Calculated properties

r2SCAN+rVV10 predicts that Bi2PdHfO6 [Pc] has a ΔEf of -1.9 eV atom⁻¹. r2SCAN+rVV10 gives AgInAsO5 [C2/m] a net magnetic moment μ of 0.0 Bohr magnetons per atom. PBEsol gives LaCo9Si4 [I4/mcm] (remark: the magnetic order is undecided) a largest site-resolved magnetic moment of 0.66 μ_B, a saturation magnetization of 0.22 T, an abs((N_↑ − N_↓)/(N_↑ + N_↓)) at EF of 29 % and an energy gain of the FM state over the most stable alternative spin configuration of 0.0 meV per magnetic atom. r2SCAN predicts that Ba5Nb5O14 [P2/m] has a shear modulus G of 90 GPa and an elastic modulus of 227 GPa. r2SCAN gives TaRh3Si [Pnma] a ΔEf of -0.6 eV atom⁻¹. r2SCAN+U gives Li5Fe2AlO8 [C2] a mass per unit volume of 3.80 g cm⁻³ and an energy above the convex hull of competing phases of 20 meV per atom. r2SCAN+rVV10 predicts that TiMoO4F2 [Pc] has a net magnetic moment μ of 0.0 Bohr magnetons per atom. DFT (HSE06) gives CuCdO2 [P2/c] (start: HSE06) a HSE06 starting-point band gap for G0W0 of 1.05 eV.